Computed values

* vitreous Nb$_{2}$O$_{5}$, reaction Nb-O + CH3OH → Nb-OCH3 + H-O of one molecule with one Nb-O bond, in the product for a single 1.8 Å bond picked because its product lies low, with 5 O on the attacked Nb and 2 Nb on the leaving O at 142° to the bond: r2SCAN+rVV10 (remark: a learned potential made the glass; other bonds change too; the attacked bond doesn't fully break) Bader charge on the attacked Nb atom 2.87 e, Bader charge on the leaving O atom -1.25 e, QTAIM charge of the molecule's O atom -1.18 e, QTAIM charge of the transferred H atom 0.63 e